First-principles data

- the gas-phase reaction InCl(NH2)2 → In(NH2)2 + Cl: ωB97M-V//PBE0-D3(BJ) (remark: not checked against measurements) bond dissociation energy at 298 K (as an enthalpy) 399.3 kJ/mol, reaction free energy at 298 K and 1 bar 360 kJ/mol, reaction free energy at 500 K and 1 bar 333 kJ/mol, reaction free energy at 700 K and 1 bar 306 kJ/mol
- Cu(111) (clean surface), inhibitor layer of 3-hexyne (bound by hexyne → C6H9* + ½ H2), in-plane cell area 1.48 nm²: r2SCAN+rVV10 (remark: this method missed its lab check on layers' densities and losses) θ_sat, until sites run out or further molecules gain over 0.7 eV less than the first 2.7 molecules per nm²
- niobium metal (Im-3m), freestanding 1.17-nm-thick (110)-oriented thin film, conduction along [001] at 300 K, 5 atomic planes thick: RPBE on rescaled r2SCAN geometries (remark: not checked against measurements) ballistic electrical conductance per unit transverse length 24.7 G₀/nm, ballistic conductance per unit area 1.62 ×10¹⁵ S/m², ballistic conductance per unit area normalised by its bulk value 0.855, conductivity relative to bulk at the same constant relaxation time 0.797
- GaF3(01-12) surface at its five-coordinated site, top Ga atom (originally bonded to 5 F) carrying 1 hfac (the surface has 1 F fewer), 2.01 nm² slab cell: r2SCAN+rVV10 atoms-in-molecules (AIM) Bader charge of Ga 2.24 e, Σq_Bader over the ligands -0.65 e, displacement of the Ga atom away from the surface 0.20 Å, shortest gallium–surface bond length 1.86 Å, residual coordination number of the Ga atom to the surface 5
- β-ZrF4(-111) surface, reaction Zr(hfac)* + F* + Hhfac(g) → Zr(hfac)2* + HF(g) at a top Zr atom (originally bonded to 6 F), 1.80 nm² slab cell: ωB97M-V//r2SCAN+rVV10 (remark: not checked against measurements) ligand-uptake reaction energy 0.10 eV
- gas-phase reaction PH2(NMe2) → PH2 + NMe2: a collision-limit estimate on PBE0-D3(BJ) (remark: not checked against measurements) log10(k∞,max/s⁻¹) at 200 °C -10.4, log10(k∞,max/s⁻¹) at 300 °C -5.4, log10(k∞,max/s⁻¹) at 400 °C -1.9
- ruthenium metal (P63/mmc), Ti–Ti solute pair (both atoms on Ru lattice sites), supercell of 96 sites, pair distance 4.19 Å, ideal sites 4.27 Å apart, 3 shared host neighbours: r2SCAN meta-GGA (remark: this method missed its lab check on indium's pairs in Cu and Ag) E_bind (> 0 attractive, < 0 repulsive) -0.174 eV
- otherwise clean Si(001)-(2×1) surface, band of the bend of SiH bonded to Ge and two Si (2 modes per cell) at the reacting site before the step H* + H* → H2(g) (at the two atoms of one dimer (Si-H and Ge-H)), 2.4 nm² per periodic cell: rev-vdW-DF2 (remark: not checked against measurements) absolute IR intensity A per cell (E-field perpendicular to the surface) 0.1 km/mol